Computed values

At the GGA-PBEsol level, the band of the bend of OH bonded to Hf and Si (mixed with the Si-O stretch of OH bonded to Si; bend of OH bonded to Si; the higher in wavenumber of 2 such; 2 modes per cell) at the reacting site before the step Hf-O-H* + InMe3 → Hf-O-InMe2* + CH4 (earlier: HfCl4 binds at O-H and loses Cl as HCl, then H2O replaces the grafted group's Cl with OH, releasing HCl (three times)) on α-cristobalite SiO2(101) with a single-silanol density of 4.9 nm⁻² (1.6 nm² per periodic cell) (remark: not checked against measurements; rough, from few k-points) shows an infrared intensity per cell, sum of the two in-plane polarizations of 430 km/mol.